tetragonal LaZrSn [I4/mmm]
functional: DFT (r2SCAN)
EFG tensor eigenvalue V_zz for La: -1.32 ×10²¹ V/m²
η of the EFG at La: 0.00
modulus of the lanthanum nuclear quadrupole coupling e²Qq/h: 6.57 MHz
highest pure quadrupole resonance frequency of lanthanum: 1.41 MHz
EFG tensor eigenvalue V_zz for Zr: 2.14 ×10²¹ V/m²
η of the EFG at Zr: 0.16